Simulation summary

[r²SCAN] InGaZnO4 (amorphous, low density, 5.53 g/cm³), 13 O atoms (those within 4 Å of the defect) at an O vacancy holding one H (charge -1; as H on metal; the missing O was bonded to 2 In and 1 Ga; nearest metals In at 1.4 Å, In at 2.1 Å, Ga at 2.7 Å, Ga at 3.2 Å and Zn at 3.2 Å) (remark: not checked against measurements; a learned potential made the glass; it may ionize in a larger cell; metals trap two of the electrons, and in HSE06 such forms are almost never as stable as charge +1; without the cell's charged background, about 0.2 eV higher per unit of positive charge): mean initial-state O 1s binding-energy shift (relative to the same atoms without the defect) = -0.13 eV